Compound; Space group; Case; Functional; Remark; Result
CF2 adsorbed on the clean Ti(0001) surface; -; coverage 0.84 per nm², reacted: split into C (on Ti) and 2 × F (on Ti), 2 C-F bonds opened; r2SCAN+rVV10; "this method missed its lab check; the slab's magnetism is unchecked; the slab's magnetism is probably much exaggerated; other products may be lower"; reactive adsorption energy from the gas (negative if exothermic) -9.74 eV
aluminium; Fm-3m; Y solute substituting for Al at the 60° dislocation with Burgers vector 1/2⟨110⟩, 1/2⟨110⟩(111) slip system, dislocation line along ⟨110⟩, one defect every 8.5 Å along the dislocation; PBEsol; -; "distance between Y and its closest neighboring atom at the core 2.92 Å; net charge of Y at the dislocation core from Löwdin population analysis 0.11 e; distance from the dislocation core center to the most stable site 1.3 Å; Voronoi excess volume of its most favourable core site before segregation 7.1 %"
formation of [Au(CH3N5)(OH)(H2O)2]²⁺ from [Au(H2O)4]³⁺ and CH2N5⁻ in aqueous solution with release of H2O; -; ligand, in any protonation state: 5-aminotetrazolate; r2SCAN-D4/SMD//B3LYP-D4 with no outer waters; "the same calculation in ωB97M-V/SMD missed its lab check; the method's mean absolute error on like measurements is 8.8 log units"; log stability constant (log₁₀ K) at 25 °C 40.8
amorphous oxide of In and Zn in the atomic ratio 1:3; -; "O atom (bonded to 2 In and 2 Zn; 3.15 Å from the defect) at interstitial H (charge +1; as a hydroxyl; nearest metals Zn at 2.3 Å, In at 2.7 Å, Zn at 2.7 Å, Zn at 2.8 Å and In at 2.8 Å)"; r²SCAN; "such values missed their lab check; a learned potential made the glass"; "¹⁷O C_Q 3.56 MHz; EFG asymmetry parameter η 0.30"